Computed values

Q: What does PBEsol ΔSCF on r2SCAN+rVV10 geometries give for a surface N atom (bonded to 2 H and Si, and to B of the adsorbate; donating 2 H bonds to N; 0.1 Å above the adsorbate-free surface's top heavy atom) beside intact adsorbed BCl3 on β-Si3N4(10-10) with 4.5 NH2 and 4.5 NH per nm² (coverage 0.76 per nm²) (remark: its lab check passed, but had no case like this)?
A: The core-level N 1s binding energy (from the vacuum level of the adsorbate-free surface, calibrated to one measured line) is 403.75 eV and the core-level N 1s binding-energy shift (relative to the substrate's own line) is 2.28 eV.

Q: What does r2SCAN ΔSCF on r2SCAN+rVV10 geometries give for an N atom (bonded to 2 C and W) of intact adsorbed W(NtBu)2(NMe2)2 on clean C54-TiSi₂(001) (coverage 0.64 per nm²) (remark: its lab check passed, but had no case like this; the thin slab distorts; the surface is metastable, as it has a lower form; partly dissociated, with a bond stretched by over 18%; a bond of the surface opens)?
A: The core-level N 1s binding energy (from the Fermi level, calibrated to one measured line) is 397.65 eV.

Q: What does HSE06 ΔSCF on r2SCAN+rVV10 geometries give for an N atom (bonded to 2 C and Ta; N-C 1.45 to 1.46 Å, N-Ta 1.94 Å; one of 2 alike) of intact adsorbed Ta(NMe2)5 on monoclinic HfO₂(-111) fluorinated to 18.3 F atoms/nm² (coverage 0.76 per nm²) (remark: its lab check passed, but had no case like this; the surface is metastable, as it has a lower form; a bond of the surface opens)?
A: The core-level N 1s binding energy (from the vacuum level of the adsorbate-free surface, calibrated to one measured line) is 406.60 eV.

Task: estimate the PBEsol ΔSCF on r2SCAN+rVV10 geometries result for an N atom (in C6H18N3Ti; bonded to 2 C and Ti; accepting an H bond from N; one of 2 alike) of the adsorbed product of the step N-Ti(NEtMe)3* + NH3 → N-Ti(NH2)(NEtMe)2* + HNEtMe (earlier: Ti(NEtMe)4 binds at N-H and loses NEtMe as HNEtMe) on TiN(111), with a full layer of NH in the places of the next N (coverage 1.08 per nm²) (remark: its lab check passed, but had no case like this; an idealized termination; the product may have lower forms; the hole is probably overscreened in this small cell).
Answer: core-level N 1s binding energy (from the Fermi level, calibrated to one measured line) 398.03 eV and core-level N 1s binding-energy shift (relative to the substrate's own line) 0.60 eV

Q: What does PBEsol ΔSCF on r2SCAN+rVV10 geometries give for an N atom (in C12H33HfN4; bonded to 2 C and Hf; N-C 1.47 Å, N-Hf 2.11 Å) of reacted Hf(NEtMe)4 (turned into C12H33HfN4 (with H from the slab, on O)) on OH-terminated bixbyite In₂O₃(111) with a bridging OH density of 3.4 nm⁻² (coverage 0.56 per nm²) (remark: its lab check passed, but had no case like this; other products may be lower)?
A: The core-level N 1s binding energy (from the vacuum level of the adsorbate-free surface, calibrated to one measured line) is 402.68 eV.

Task: estimate the HSE06 ΔSCF on r2SCAN+rVV10 geometries result for a surface N atom (bonded to 3 H and Ga; donating an H bond to Cl, donating an H bond to N; 0.1 Å above the adsorbate-free surface's top heavy atom) beside reacted HCl (split into Cl (with no bond to the surface) and H (on N)) on GaN(10-10), with one NH2 on each top Ga and one H on each top N (coverage 1.01 per nm²) (remark: its lab check passed, but had no case like this; other products may be lower).
Answer: core-level N 1s binding energy (from the vacuum level of the adsorbate-free surface, calibrated to one measured line) 404.23 eV and core-level N 1s binding-energy shift (relative to the substrate's own line) 3.05 eV

Task: estimate the RPBE ΔSCF on r2SCAN+rVV10 geometries result for an N atom (bonded to 2 C and Mo, and to Cu of the surface; one of 2 alike) of intact adsorbed Mo(NtBu)2(NMe2)2 on pristine copper (111) substrate (coverage 0.67 per nm²) (remark: its lab check passed, but had no case like this).
Answer: core-level N 1s binding energy (from the Fermi level, calibrated to one measured line) 398.63 eV

Task: estimate the r2SCAN ΔSCF on r2SCAN+rVV10 geometries result for an N atom (bonded to 2 C and Si, and to Pd of the surface) of intact adsorbed SiMe3(NMe2) on bare Pd(111) (coverage 0.95 per nm²) (remark: its lab check passed, but had no case like this).
Answer: core-level N 1s binding energy (from the Fermi level, calibrated to one measured line) 398.74 eV

Q: What does HSE06 ΔSCF on r2SCAN+rVV10 geometries give for an N atom (in C6H18N3Zr; bonded to 2 C and Zr, and to Zr of the surface) of the adsorbed product of the step O-H* + Zr(NMe2)4 → O-Zr(NMe2)3* + HNMe2 on hydroxylated monoclinic ZrO2(001), with 7.5 bridging OH per nm² (coverage 0.93 per nm²) (remark: its lab check passed, but had no case like this; the product may have lower forms)?
A: The core-level N 1s binding energy (from the vacuum level of the adsorbate-free surface, calibrated to one measured line) is 402.91 eV.

Task: estimate the HSE06 ΔSCF on r2SCAN+rVV10 geometries result for a surface N atom (bonded to H and Si, and to Si of the adsorbate; donating an H bond to N; level with the adsorbate-free surface's top heavy atom) beside the adsorbed product of the step N-H* + Si2Cl6 → N-Si(SiCl3)Cl2* + HCl (SiCl3 = trichlorosilyl) on α-cristobalite SiO2(101) with 4.9 NH2 per nm² (coverage 0.61 per nm²) (remark: its lab check passed, but had no case like this; one of several forms of this termination; the surface is metastable, as it has a lower form; the product may have lower forms).
Answer: core-level N 1s binding energy (from the vacuum level of the adsorbate-free surface, calibrated to one measured line) 402.73 eV

Q: What does HSE06 ΔSCF on r2SCAN+rVV10 geometries give for a surface N atom (bonded to 2 H and Si, and to Al of the adsorbate; donating an H bond to N; 0.1 Å below the adsorbate-free surface's top heavy atom) beside intact adsorbed AlEt3 on Si(100)-2×1 surface saturated with H–Si–Si–NH₂ dimers, all oriented the same way within a row (coverage 0.85 per nm²) (remark: its lab check passed, but had no case like this)?
A: The core-level N 1s binding energy (from the vacuum level of the adsorbate-free surface, calibrated to one measured line) is 403.18 eV.

Q: What does PBEsol ΔSCF on r2SCAN+rVV10 geometries give for an N atom (bonded to 2 C and Mo) of intact adsorbed Mo(NtBu)2(NMe2)2 on pristine ruthenium (0001) substrate (coverage 0.63 per nm²) (remark: its lab check passed, but had no case like this; partly dissociated, with a bond stretched by over 18%)?
A: The core-level N 1s binding energy (from the Fermi level, calibrated to one measured line) is 397.95 eV.

Q: What does HSE06 ΔSCF give for an added N atom (bonded to 1 Ga at 1.90 Å, 1 Zn at 1.92 Å and 2 In at 2.07 to 2.36 Å; 1.6 Å into the amorphous InGaZnO4 from the interface) at an O vacancy with 2 N in place of 2 O beside it (charge 0; 2.6 Å into the amorphous InGaZnO4 from the interface) in a stack of amorphous SiO2 on amorphous InGaZnO4 (model 2) (remark: atoms' shifts narrowly missed their lab check; one small model of the interface; includes a wider rearrangement of the stack; atoms move off their sites)?
A: The core-level N 1s binding energy (from the valence band maximum of amorphous InGaZnO4, calibrated to one measured line) is 393.99 eV.

Task: estimate the PBEsol ΔSCF on r2SCAN geometries result for an N atom (bonded to 4 Ti at 1.91 to 2.35 Å and 1 La at 2.35 Å; bonded to the added La; 0.3 Å into the electrode from the electrode's outer plane) at La on Ti's site (0.6 Å outside the electrode's outer plane) in a stack of (010)-oriented monoclinic ZrO₂ between two (001)-oriented TiN electrodes with O added at an areal density of 5.5 nm⁻² (remark: atoms' shifts narrowly missed their lab check; one small model of the interface).
Answer: core-level N 1s binding energy (from the Fermi level, calibrated to one measured line) 396.12 eV, core-level N 1s binding-energy shift (relative to the mean line inside the electrode without the defect) -1.28 eV, initial-state part of the N 1s shift (relative to the mean line inside the electrode without the defect) -1.28 eV and final-state (screening) part of the N 1s shift (relative to the mean line inside the electrode without the defect) 0.00 eV

Q: What does HSE06 ΔSCF on r2SCAN+rVV10 geometries give for an N atom (bonded to 2 C and Ta, and to Al of the surface; N-C 1.48 to 1.49 Å, N-Ta 2.44 Å, N-surface Al 1.94 Å) of intact adsorbed Ta(NMe2)5 on clean α-Al₂O₃(0001) surface (coverage 0.73 per nm²) (remark: its lab check passed, but had no case like this; partly dissociated, with a bond stretched by over 18%; at best metastable, as a reacted form is lower)?
A: The core-level N 1s binding energy (from the vacuum level of the adsorbate-free surface, calibrated to one measured line) is 403.51 eV.

Q: What does HSE06 ΔSCF give for an N atom (bonded to 1 H at 1.03 Å and 3 Si at 1.84 to 1.90 Å; bonded to the added H; 0.8 Å into the 4H-SiC from the interface) at interstitial H (charge +1; 0.1 Å into the amorphous SiO2 from the interface) in a stack of nitrided SiO2 on 4H-SiC(11-20) (remark: atoms' shifts narrowly missed their lab check; one small model of the interface)?
A: The core-level N 1s binding energy (from the valence band maximum of 4H-SiC, calibrated to one measured line) is 398.99 eV.